Calculated properties

Task: estimate the PBE+D3(BJ) result for a sulfur-on-arsenic substitution (next to 3 Al and 1 Ga) in ordered Ga₀.₂Al₀.₈As in Cm, monoclinic (sublattice concentration 1/15) (remark: doubtful: it includes the strain energy of another functional's geometry).
Answer: energy of substitution 0.09 eV